hexagonal La3CuSiSe7 in P6_3, Al_Si by r²SCAN+rVV10 with HSE06 band edges → (−1/0) CTL above the VBM 0.06 eV, (−1/0) CTL below the CBM 2.21 eV